Calculated properties

compound  case  method  remark  ⁷¹Ga quadrupolar coupling constant C_Q [MHz]  electric-field-gradient (EFG) asymmetry η
amorphous gallium-zinc oxide (1:5 Ga:Zn)  Ga atom (bonded to 4 O; 3.84 Å from the defect) at an O vacancy holding one H (charge +1; as H on metal; the missing O was bonded to 1 Ga and 2 Zn; nearest metals Ga at 1.9 Å, Zn at 2.0 Å, Zn at 2.6 Å, Zn at 2.8 Å and Zn at 2.9 Å)  r2SCAN  such values missed their lab check; a learned potential made the glass; includes a lasting rearrangement of the glass  10.1  0.79